Calculated properties

r2SCAN meta-GGA gives Rh<sub>2</sub>GaAl<sub>8</sub> (#12) a B<sub>0</sub> of 123 GPa.